dimerized (100) surface of Si0.5Ge0.5 with (2×1) periodicity and one hydrogen atom adsorbed on each dimer atom, Ti atom (in C9H21O3Ti; bonded to 3 O, and to Si of the surface) of the adsorbed product of the step Si-H* + Ti(OiPr)4 → Si-Ti(OiPr)3* + iPrOH, at a coverage of 0.82/nm²
functional: r2SCAN ΔSCF on r2SCAN+rVV10 geometries
remark: not checked against measurements; one random arrangement of the alloy; the product may have lower forms; less sure for a transition metal in a compound
initial-state part of the Ti 2p3/2 shift (relative to Ti bonded to 4 O in gaseous Ti(OiPr)4): 0.73 eV

chlorinated rutile TiO2(110), with 2.6 terminal Cl and 2.6 bridging Cl per nm², surface Ti atom (bonded to 5 O, and to F of the adsorbate; 2.2 Å below the adsorbate-free surface's top heavy atom) beside reacted F2 (split into 2 × F (on Ti)), coverage 0.87 per nm²
functional: r2SCAN ΔSCF on r2SCAN+rVV10 geometries
remark: its lab check passed, but had no case like this; the substrate's Ti line converged slowly; other products may be lower; less sure for a transition metal in a compound
initial-state part of the Ti 2p3/2 shift (relative to the substrate's own line): 0.11 eV